DFT results

Compound, Case, Functional, Remark, Result
interstitial H near the interface of pseudomorphic Si0.5Ge0.5 on Si(001), "1.4 Å into the Si from interface 1, bonded to 2 Si at charge +1, bonded to 1 Si at charge -1", HSE06, one site in one model; one charge is only metastable; this method missed its lab check; includes rebonding, "position of the vertical -1 → 0 level above the top of the valence band of Si₀.₅Ge₀.₅ -0.22 eV; reorganization energy in the final charge state, q = -1 → 0 0.18 eV; offset ΔQ of the potential energy minima in the configuration coordinate diagram, 0/-1 5.7 amu^½ Å"
"Si dangling bond (backed by one Ge, one O and one Si) near the interface of HfO₂/SiO₂ on Si₀.₅Ge₀.₅(001) strained to Si", "Si₀.₅Ge₀.₅ side of interface 4, the lower (001) face of Si₀.₅Ge₀.₅ against SiO₂, 0.4 Å in", HSE06, one site in one model; one charge is only metastable; this method failed its lab check on Si and SiC, "position of the vertical +1 → 0 level above the top of the valence band of Si₀.₅Ge₀.₅ 0.43 eV; reorganization energy in the final charge state, q = +1 → 0 0.60 eV; offset ΔQ of the potential energy minima in the configuration coordinate diagram, +1/0 3.8 amu^½ Å"
"Ge dangling bond with mixed back-bonding (two Si, one Ge) near SiO₂-covered relaxed Si₀.₅Ge₀.₅(001)", 0.9 Å from interface 1 on the Si₀.₅Ge₀.₅ side, HSE06, one site in one model; this method failed its lab check on Si and SiC, "position of the vertical 0 → -1 level above the top of the valence band of Si₀.₅Ge₀.₅ 0.84 eV; reorganization energy in the final charge state, q = 0 → -1 0.53 eV; position of the vertical -1 → 0 level above the top of the valence band of Si₀.₅Ge₀.₅ -0.25 eV; reorganization energy in the final charge state, q = -1 → 0 0.55 eV; offset ΔQ of the potential energy minima in the configuration coordinate diagram, 0/-1 4.9 amu^½ Å"